Simulation summary

orthorhombic Al₃PSb₂ [#44], same cell size and shape as Ga₃PSb₂ by PET-OMat-S (machine-learned potential) => shear modulus (Hill average) 33.09 GPa, Young's modulus (Hill average) 83.31 GPa, Poisson's ratio (Hill average) 0.259, longitudinal speed of sound in a polycrystal 5.250 km/s, transverse speed of sound in a polycrystal 2.994 km/s, elastic Debye temperature 331.7 K